We ran HSE06 on r2SCAN geometries on an In atom (bonded to 5 O; 3.69 Å from the defect) at interstitial H (charge -1; as H on metal; nearest metals Ga at 1.6 Å, Ga at 1.8 Å, Ga at 2.6 Å, Zn at 2.7 Å and Zn at 3.4 Å) in amorphous InGaZnO$_{4}$ with a low mass density of 5.24 g cm⁻³ (remark: such values missed their lab check, which had only other elements; a learned potential made the glass; usually not the lowest form at this charge) and found that its QCC C_Q for In-115 is -269 MHz.